Simulation summary

[RPBE//rev-vdW-DF2] CuAl2 (space group I4/mcm), (211) surface, outer planes as cut: Cu/Al/Al/Al at depths of 0.0/0.2/0.5/0.7 Å, axes: 6.0 × 6.0 × 4.9 Å (remark: not checked against measurements): surface energy = 1.0 J/m2
[r2SCAN with half a core hole] amorphous In-Ga-O with In:Ga = 1:1, O atom (of a hydroxyl; neighbours Ga at 1.90 Å (which has 4 O), In at 2.28 Å (6 O), In at 2.56 Å (7 O); H at 0.979 Å; 0.98 Å from the defect) at interstitial H (charge +1; as a hydroxyl; nearest metals Ga at 2.4 Å, In at 2.7 Å, Ga at 3.0 Å, Ga at 3.0 Å and In at 3.1 Å), spectral broadening 1 eV, measured ZnO peak used as the energy calibration standard (remark: such values missed their lab check; a learned potential made the glass): onset of the O K-edge absorption (where the cross-section reaches 0.25 Mb) = 533.84 eV, centroid of the O K-edge absorption (over 528 to 548 eV) = 540.15 eV, peak energy of the O K-edge absorption (1st of 3 peaks) = 535.4 eV, peak energy of the O K-edge absorption (2nd of 3 peaks) = 538.5 eV, peak energy of the O K-edge absorption (3rd of 3 peaks) = 541.8 eV
[transition-state theory on rev-vdW-DF2//r2SCAN+rVV10] bare molybdenum(110), Mo(CO)6 adsorbed on a full inhibitor layer of 1,3-dimethylimidazol-2-ylidene (bound by IMe → C5H7N2* + ½ H2; 2.6 per nm²), 1.54 nm² slab cell, gas phase at 10 Pa (remark: not checked against measurements; the adsorbed precursor has a lower state, perhaps behind a barrier; with estimated vibrations): log10 of the equilibrium fractional coverage by the intact molecule, ignoring reactions (250 °C) = -8.9
[rev-vdW-DF2] HF on bare NiSi(010), Miller indices referred to the Pnma cell with b as the short axis, undissociated, 0.89 molecules/nm² (remark: not checked against measurements; the thin slab distorts; the surface is metastable, as it has a lower form; at best metastable, as a reacted form is lower in r2SCAN+rVV10): adsorption energy (negative if bound) = -0.21 eV